Crystal  Symmetry  System  Method  Calculated band gap [eV]
indium aluminum arsenide (In$_{2}$AlAs$_{3}$)  C222  -  PBE  0.39
lithium carbide (LiC)  Immm  -2.25% biaxial strain in the (100) plane  LDA  3.12
Rb4Pd3Ni3S8  C2  +2% biaxial strain in the (001) plane, other dimensions held  r²SCAN+rVV10  1.14
AlGa$_{2}$NAs$_{2}$  I$\bar{4}$m2  -  r2SCAN  0.38